Relaxed structures from a DFT study of N on Si's site at the perfect screw dislocation in SiC (F-43m)

They can include metastable forms and reference structures, such as a clean host or a free molecule. Learned potentials proposed many of the starting structures, and made any amorphous part.

The defect in the dipole's cell (C288NSi287, charge -1, net moment 0.1 μB), relaxed in r2SCAN:
576
Lattice="16.3671 -15.1168 1.5399 15.8743 15.1168 -1.5401 0 0 12.3218" pbc="T T T"
Si 23.154 7.863 -0.739
C 10.636 7.197 -0.573
C 21.363 7.26 -0.576
Si 10.64 5.311 -0.521
Si 12.42 7.834 -0.468
Si 19.551 10.421 -0.455
C 14.234 4.708 -0.382
C 19.579 4.759 -0.431
Si 16.009 5.357 -0.375
C 16 7.243 -0.411
Si 17.778 7.89 -0.437
C 12.416 9.717 -0.441
C 17.77 9.777 -0.397
Si 14.19 10.366 -0.368
Si 14.264 2.822 -0.27
C 14.169 12.25 -0.255
Si 15.931 12.908 -0.221
Si 17.895 0.342 -0.029
Si 31.332 0.303 0.025
C 15.872 14.793 -0.022
C 10.927 -0.393 0.053
Si 4.42 0.366 0.073
C 19.779 -2.805 0.305
Si 10.882 -2.282 0.301
C 4.372 2.248 0.302
Si 27.68 2.772 0.327
Si 21.554 -2.16 0.362
C 25.898 2.105 0.411
C 9.131 -2.993 0.529
Si 6.146 2.869 0.506
Si 9.097 -4.822 0.607
C 6.141 4.756 0.583
C 23.393 -5.346 0.655
Si 24.056 5.318 0.703
C 24.061 7.211 0.746
C 7.285 -5.369 0.848
Si 7.936 5.345 0.813
C 7.939 7.236 0.765
Si 25.176 -4.735 0.883
C 25.144 -2.811 0.934
C 22.268 4.718 0.946
Si 9.73 7.846 0.92
Si 22.26 2.827 1.013
Si 20.464 7.898 0.994
C 20.461 9.79 1.039
Si 5.422 -2.141 1.148
C 8.272 -0.462 1.126
C 9.805 2.146 1.075
C 11.55 4.688 1.063
Si 13.33 5.329 1.131
Si 18.683 5.381 1.117
C 13.32 7.215 1.09
C 18.679 7.267 1.088
Si 15.099 7.861 1.129
Si 11.512 10.354 1.081
C 3.65 -2.804 1.206
Si 26.935 -2.245 1.203
C 20.486 2.248 1.216
Si 11.575 2.798 1.178
C 16.908 4.736 1.175
C 15.089 9.746 1.164
Si 16.864 10.396 1.169
C 15.167 2.193 1.308
Si 16.931 2.849 1.286
C 16.836 12.281 1.283
C 26.81 -0.378 1.469
Si 9.95 0.266 1.466
Si 15.235 0.307 1.518
Si 20.56 0.382 1.467
C 13.481 -0.352 1.561
C 5.318 -0.259 1.58
C 18.812 -0.288 1.559
Si 1.746 0.336 1.554
Si 28.623 0.272 1.553
C 15.405 -12.926 1.755
Si 17.171 -12.27 1.777
C 17.101 -2.829 1.772
Si 13.525 -2.238 1.752
Si 18.871 -2.169 1.786
C 28.586 2.156 1.817
Si 3.472 2.874 1.844
C 17.152 -10.382 1.883
Si 13.57 -9.799 1.922
Si 18.927 -9.735 1.943
Si 15.346 -7.258 1.923
C 15.342 -5.37 1.886
Si 17.118 -4.716 1.883
C 11.76 -2.892 1.857
C 11.785 -10.45 1.987
C 13.566 -7.91 1.959
C 18.924 -7.847 1.968
C 20.701 -5.319 2.011
Si 11.766 -4.778 1.962
C 22.471 -2.806 2.021
Si 8.183 -2.253 2.015
Si 9.981 -7.298 2.126
Si 20.705 -7.208 2.062
C 9.985 -5.416 2.127
Si 22.485 -4.701 2.132
Si 6.998 0.443 2.11
C 7.053 2.309 2.098
Si 24.952 2.713 2.096
C 24.943 4.632 2.172
Si 23.156 7.865 2.338
C 26.095 -5.384 2.45
Si 6.378 -4.702 2.449
C 8.856 4.702 2.425
C 6.386 -2.799 2.543
Si 24.216 -2.204 2.463
Si 8.859 2.808 2.494
Si 21.365 5.367 2.507
C 10.633 7.216 2.502
C 21.365 7.256 2.496
C 23.128 2.031 2.559
C 19.581 4.753 2.649
Si 10.643 5.323 2.557
Si 12.418 7.843 2.609
Si 17.777 7.887 2.643
C 12.409 9.728 2.635
Si 19.549 10.415 2.623
C 27.864 -2.882 2.726
C 14.23 4.703 2.697
Si 16.007 5.354 2.705
C 15.998 7.24 2.669
C 17.769 9.773 2.682
Si 14.187 10.371 2.71
Si 2.727 -2.18 2.81
Si 29.629 -2.236 2.838
N 23.004 0.474 2.823
C 12.482 2.16 2.782
C 17.833 2.224 2.846
Si 14.256 2.815 2.81
Si 19.596 2.872 2.761
C 14.162 12.256 2.821
Si 15.927 12.91 2.858
C 29.573 -0.352 3.037
C 24.113 -0.307 2.955
C 21.607 -0.164 3.026
Si 12.539 0.278 3.049
Si 17.895 0.34 3.049
C 10.735 -0.378 3.137
C 2.628 -0.296 3.06
C 16.144 -0.321 3.082
Si 25.929 0.291 3.134
Si 31.33 0.304 3.085
Si 4.364 0.357 3.144
C 15.862 14.796 3.057
C 18.072 -12.893 3.295
Si 14.49 -12.307 3.328
C 14.428 -2.868 3.307
Si 16.193 -2.207 3.276
C 14.472 -10.416 3.438
Si 16.251 -9.763 3.432
Si 14.441 -4.754 3.418
C 19.804 -2.763 3.39
Si 10.838 -2.255 3.381
C 4.37 2.249 3.382
Si 27.679 2.785 3.423
C 19.827 -10.357 3.491
C 16.247 -7.873 3.464
Si 12.663 -7.296 3.517
Si 18.028 -7.222 3.492
C 12.666 -5.409 3.488
C 18.027 -5.327 3.45
Si 19.812 -4.676 3.51
Si 21.6 -2.119 3.463
C 25.898 2.147 3.542
Si 10.875 -9.84 3.575
Si 21.607 -9.723 3.628
C 10.877 -7.949 3.621
C 21.608 -7.84 3.635
C 9.048 -2.824 3.604
Si 6.135 2.924 3.596
C 23.401 -5.345 3.734
Si 9.066 -4.75 3.683
C 6.137 4.785 3.67
Si 23.4 -7.234 3.79
Si 24.056 5.315 3.782
C 7.941 7.241 3.846
C 24.061 7.211 3.819
C 7.28 -5.356 3.926
Si 7.94 5.352 3.894
Si 25.198 -4.753 3.953
C 25.203 -2.886 3.993
C 22.27 4.713 4.001
Si 9.73 7.851 4.006
Si 22.26 2.822 4.123
C 11.544 4.678 4.141
Si 20.46 7.895 4.069
C 20.454 9.782 4.118
Si 5.423 -2.162 4.226
C 9.785 2.118 4.177
Si 13.326 5.325 4.21
Si 18.682 5.378 4.196
C 13.318 7.214 4.167
C 18.677 7.263 4.166
Si 15.098 7.861 4.207
C 15.089 9.748 4.241
Si 11.511 10.355 4.166
Si 16.865 10.398 4.247
C 3.65 -2.814 4.283
Si 26.973 -2.25 4.268
C 20.486 2.245 4.314
Si 11.566 2.783 4.264
C 16.907 4.734 4.255
C 15.166 2.193 4.385
Si 16.931 2.848 4.364
C 16.839 12.285 4.359
C 26.963 -0.377 4.529
C 13.479 -0.355 4.608
C 5.259 -0.293 4.637
C 18.809 -0.283 4.611
Si 1.745 0.336 4.642
Si 15.23 0.305 4.575
Si 28.691 0.277 4.618
Si 6.979 0.416 4.625
Si 20.575 0.378 4.562
Si 9.905 0.24 4.723
C 15.402 -12.925 4.83
Si 13.52 -2.241 4.819
Si 17.17 -12.271 4.854
C 11.755 -2.899 4.913
C 17.1 -2.828 4.852
Si 18.869 -2.165 4.869
C 28.605 2.161 4.897
Si 3.471 2.873 4.927
C 17.152 -10.383 4.962
Si 13.569 -9.796 5.004
Si 18.928 -9.735 5.023
C 13.565 -7.907 5.042
C 18.925 -7.848 5.048
Si 15.346 -7.257 5.004
C 15.341 -5.369 4.968
Si 11.764 -4.782 5.03
Si 17.118 -4.716 4.966
C 11.787 -10.443 5.075
Si 20.708 -7.209 5.141
C 20.707 -5.32 5.092
C 22.503 -2.806 5.107
Si 9.979 -7.3 5.189
C 9.983 -5.417 5.175
Si 22.496 -4.697 5.214
C 7.042 2.24 5.156
Si 24.95 2.791 5.208
Si 8.176 -2.304 5.271
C 24.966 4.688 5.26
Si 23.155 7.863 5.416
C 26.093 -5.377 5.544
Si 6.368 -4.716 5.535
Si 24.303 -2.241 5.484
C 8.847 4.694 5.503
C 6.368 -2.826 5.644
C 8.265 -0.473 5.609
C 24.433 -0.449 5.55
C 23.154 2.248 5.639
Si 8.839 2.799 5.572
Si 10.64 5.313 5.634
Si 21.362 5.38 5.577
C 10.635 7.199 5.578
C 21.363 7.261 5.568
C 19.58 4.755 5.728
C 15.999 7.244 5.749
Si 12.419 7.837 5.688
Si 17.778 7.89 5.722
C 12.414 9.721 5.713
Si 19.551 10.421 5.702
C 27.863 -2.881 5.816
Si 19.592 2.873 5.846
C 14.234 4.708 5.777
Si 16.009 5.357 5.785
C 17.769 9.777 5.762
Si 14.189 10.368 5.789
Si 2.732 -2.173 5.888
Si 29.629 -2.235 5.923
C 12.5 2.164 5.862
C 17.828 2.224 5.928
Si 14.264 2.821 5.89
C 14.169 12.253 5.899
Si 15.932 12.909 5.936
C 29.577 -0.351 6.133
C 2.658 -0.289 6.143
C 21.38 -0.295 6.139
Si 26.025 0.249 6.112
Si 12.623 0.278 6.126
Si 17.884 0.34 6.119
C 15.874 14.795 6.131
C 10.927 -0.393 6.212
C 16.125 -0.32 6.157
Si 31.332 0.305 6.173
Si 4.42 0.366 6.232
Si 23.077 0.448 6.243
C 18.07 -12.893 6.375
Si 14.498 -12.301 6.408
C 14.417 -2.861 6.386
Si 16.184 -2.206 6.353
C 14.476 -10.413 6.517
Si 16.252 -9.763 6.511
C 16.246 -7.876 6.544
C 18.019 -5.341 6.53
Si 14.438 -4.749 6.498
C 19.776 -2.809 6.472
Si 10.882 -2.283 6.461
Si 21.552 -2.156 6.528
C 4.372 2.247 6.461
Si 27.685 2.786 6.499
C 19.826 -10.357 6.572
Si 12.665 -7.283 6.599
Si 18.025 -7.228 6.572
C 12.661 -5.396 6.568
Si 19.798 -4.696 6.59
C 25.91 2.131 6.604
Si 10.882 -9.808 6.659
Si 21.605 -9.718 6.718
C 10.88 -7.916 6.703
C 21.607 -7.836 6.72
C 9.131 -2.993 6.688
Si 6.145 2.867 6.666
C 6.141 4.754 6.743
C 23.402 -5.344 6.82
Si 9.097 -4.822 6.766
Si 23.401 -7.234 6.873
Si 24.063 5.35 6.866
C 7.94 7.228 6.926
C 24.066 7.235 6.907
C 7.286 -5.369 7.005
Si 7.935 5.341 6.973
Si 25.193 -4.746 7.059
C 25.188 -2.857 7.127
C 22.258 4.792 7.095
Si 9.736 7.827 7.081
Si 20.464 7.903 7.149
C 9.805 2.145 7.235
Si 22.259 2.936 7.186
C 11.549 4.688 7.222
C 13.319 7.216 7.249
C 18.68 7.269 7.246
C 20.462 9.794 7.196
Si 11.518 10.341 7.244
Si 5.421 -2.14 7.308
C 8.273 -0.462 7.286
Si 11.576 2.798 7.337
C 16.908 4.736 7.335
Si 13.329 5.329 7.29
Si 18.684 5.383 7.276
Si 15.098 7.862 7.289
C 15.087 9.748 7.324
Si 16.863 10.396 7.329
C 3.649 -2.803 7.364
Si 26.964 -2.253 7.365
C 20.496 2.251 7.39
Si 16.93 2.849 7.448
C 16.834 12.282 7.443
C 15.166 2.194 7.469
C 26.91 -0.374 7.639
Si 9.951 0.266 7.626
Si 20.492 0.358 7.632
C 13.481 -0.35 7.721
C 5.316 -0.259 7.74
C 18.756 -0.292 7.706
Si 1.747 0.336 7.712
Si 15.234 0.307 7.676
Si 28.676 0.278 7.713
C 15.406 -12.924 7.912
Si 17.172 -12.27 7.935
C 17.088 -2.834 7.93
Si 13.525 -2.236 7.912
Si 18.853 -2.177 7.946
C 17.152 -10.382 8.042
C 15.339 -5.371 8.046
Si 17.114 -4.72 8.043
C 11.76 -2.889 8.017
C 28.609 2.164 7.978
Si 3.472 2.873 8.004
Si 13.575 -9.793 8.083
Si 18.928 -9.735 8.103
C 13.568 -7.905 8.12
C 18.925 -7.847 8.129
Si 15.347 -7.258 8.083
Si 11.768 -4.773 8.123
C 11.794 -10.437 8.151
Si 20.708 -7.207 8.223
C 20.707 -5.318 8.174
C 22.508 -2.789 8.198
Si 8.184 -2.252 8.175
Si 9.986 -7.285 8.288
C 9.988 -5.406 8.287
Si 22.499 -4.693 8.297
Si 6.997 0.442 8.27
C 7.052 2.307 8.259
Si 24.986 2.819 8.275
C 24.982 4.707 8.335
Si 23.157 7.882 8.5
C 26.109 -5.418 8.616
Si 6.379 -4.699 8.607
C 8.856 4.697 8.587
C 6.387 -2.797 8.703
Si 24.317 -2.255 8.684
Si 23.092 0.481 8.655
C 23.182 2.344 8.69
Si 8.859 2.805 8.655
Si 10.644 5.317 8.72
Si 21.358 5.406 8.671
C 10.635 7.204 8.669
C 21.362 7.283 8.659
C 19.582 4.763 8.81
C 15.998 7.241 8.83
Si 12.419 7.837 8.773
Si 17.778 7.888 8.803
C 12.411 9.722 8.801
C 17.769 9.774 8.843
Si 19.55 10.414 8.784
C 27.881 -2.895 8.89
C 12.482 2.162 8.943
Si 19.596 2.879 8.922
C 14.23 4.704 8.858
Si 16.007 5.354 8.866
Si 14.187 10.369 8.874
Si 2.726 -2.18 8.97
Si 29.641 -2.237 9
C 17.832 2.227 9.009
Si 14.256 2.815 8.972
C 14.162 12.254 8.989
Si 15.928 12.91 9.023
C 29.605 -0.352 9.202
C 2.627 -0.296 9.221
C 16.136 -0.321 9.247
C 21.434 -0.253 9.206
Si 12.542 0.279 9.211
Si 17.881 0.341 9.214
Si 31.349 0.305 9.247
C 15.865 14.795 9.225
C 10.737 -0.375 9.298
Si 26.094 0.266 9.272
Si 4.362 0.356 9.305
Si 16.188 -2.207 9.437
C 18.073 -12.893 9.454
Si 14.503 -12.3 9.488
C 14.426 -2.865 9.468
C 19.774 -2.799 9.547
Si 10.84 -2.252 9.542
C 24.414 -0.476 9.52
C 4.369 2.248 9.543
C 14.479 -10.411 9.598
Si 16.254 -9.762 9.592
C 16.247 -7.874 9.624
C 12.67 -5.399 9.649
C 18.018 -5.338 9.61
Si 14.443 -4.75 9.579
Si 21.547 -2.137 9.601
Si 27.704 2.796 9.58
C 19.826 -10.359 9.651
Si 10.896 -9.802 9.737
Si 12.673 -7.282 9.679
Si 18.025 -7.227 9.652
Si 19.798 -4.692 9.668
C 25.934 2.146 9.684
Si 21.605 -9.727 9.789
C 10.893 -7.921 9.783
C 21.606 -7.846 9.796
Si 9.068 -4.742 9.844
C 9.05 -2.819 9.765
Si 6.134 2.922 9.757
C 6.136 4.783 9.831
C 23.403 -5.363 9.898
Si 24.06 5.348 9.942
Si 23.398 -7.247 9.95
C 7.94 7.233 10.009
C 24.064 7.234 9.983
C 7.282 -5.344 10.088
Si 25.215 -4.819 10.127
Si 7.939 5.347 10.056
C 25.248 -2.993 10.187
Si 22.267 2.907 10.244
C 22.258 4.779 10.177
Si 9.734 7.833 10.178
Si 20.461 7.899 10.238
C 9.785 2.118 10.339
C 11.544 4.677 10.306
C 13.319 7.212 10.33
C 18.677 7.267 10.329
C 20.455 9.785 10.284
Si 11.512 10.342 10.337
C 3.65 -2.815 10.444
Si 26.997 -2.283 10.44
Si 5.423 -2.162 10.387
Si 11.566 2.782 10.427
C 16.908 4.736 10.416
Si 13.327 5.324 10.372
Si 18.682 5.383 10.357
Si 15.098 7.86 10.369
C 15.09 9.746 10.404
Si 16.866 10.397 10.409
C 15.166 2.194 10.547
C 20.501 2.259 10.465
Si 16.93 2.85 10.526
C 16.839 12.284 10.523
C 27.04 -0.398 10.703
Si 15.232 0.307 10.743
Si 20.553 0.379 10.704
C 13.481 -0.353 10.773
C 5.258 -0.293 10.798
C 18.796 -0.284 10.79
Si 1.747 0.336 10.807
Si 28.735 0.273 10.793
Si 6.979 0.415 10.786
Si 9.905 0.241 10.885
C 15.411 -12.923 10.992
Si 17.175 -12.27 11.016
C 17.094 -2.829 11.013
Si 13.522 -2.239 10.982
Si 18.862 -2.171 11.027
C 17.154 -10.382 11.123
C 15.341 -5.368 11.129
Si 17.116 -4.717 11.125
C 11.757 -2.894 11.075
C 28.62 2.159 11.056
Si 3.471 2.873 11.089
C 11.801 -10.431 11.233
Si 13.579 -9.789 11.165
Si 18.928 -9.737 11.184
C 13.571 -7.902 11.203
C 18.923 -7.851 11.209
Si 15.349 -7.255 11.165
C 20.699 -5.33 11.25
Si 11.767 -4.777 11.192
C 24.386 -0.48 11.176
Si 9.985 -7.287 11.35
Si 20.704 -7.216 11.301
C 9.986 -5.407 11.337
C 22.482 -2.823 11.255
C 7.042 2.24 11.318
Si 24.974 2.806 11.331
Si 22.485 -4.712 11.367
Si 8.177 -2.303 11.433
C 24.971 4.694 11.41
Si 24.288 -2.297 11.586
C 26.099 -5.406 11.723
Si 6.369 -4.713 11.699
C 23.172 2.268 11.729
Si 8.839 2.799 11.734
C 8.847 4.693 11.667
C 6.368 -2.825 11.807
C 8.265 -0.472 11.772
Si 21.362 5.376 11.754
C 27.862 -2.895 11.995
C 12.5 2.164 12.025
Si 19.592 2.879 11.994
Si 2.732 -2.174 12.051
Si 29.627 -2.241 12.095
Si 23.136 0.45 12.084
C 17.831 2.226 12.088
Si 25.989 0.232 12.184
C 29.579 -0.357 12.315
C 2.658 -0.29 12.308
C 16.134 -0.319 12.329
C 21.444 -0.278 12.309
Si 12.623 0.279 12.289
C 18.072 -12.893 12.538
C 14.42 -2.86 12.549
Si 16.188 -2.205 12.518
Si 14.507 -12.299 12.569
C 14.48 -10.412 12.679
C 19.826 -10.357 12.734
Si 16.255 -9.762 12.673
C 16.247 -7.875 12.705
Si 18.025 -7.227 12.733
C 12.662 -5.395 12.73
C 18.019 -5.339 12.69
Si 14.44 -4.748 12.66
Si 19.797 -4.695 12.747
Si 10.888 -9.804 12.815
Si 12.667 -7.281 12.759
Si 21.605 -9.719 12.88
C 10.882 -7.914 12.863
C 21.605 -7.837 12.881
Si 23.399 -7.237 13.033
